PET-MAD-S 1.6 (machine-learned potential) predicts that Ga4P3N (P-43m) has a mixing enthalpy with respect to F$\bar{4}$3m GaP and F$\bar{4}$3m GaN of 165.5 meV/atom.